Simulation summary

Ti2Ir3Zn2 (space group C2/m) / r²SCAN / states at the Fermi level per eV per atom of its element (Ti 3d) 0.56 / states at the Fermi level per eV per atom of its element (Ir 5d) 0.35 / states at the Fermi level per eV per atom of its element (Zn 3d) 0.016